First-principles data

aqueous cleavage of the Si-Si bond of Si(SiH3)(PH2)(OH)-SiH3 (a cluster model of silicon with phosphorus) by OH⁻, associative pathway, 3 additional explicit waters, etchant concentration 1 mol/L / ωB97M-V/SMD//B3LYP-D4 (remark: this method missed its lab check) / relative Gibbs energy of the post-reaction complex (25 °C, separated reactants as zero): -107.3 kJ mol⁻¹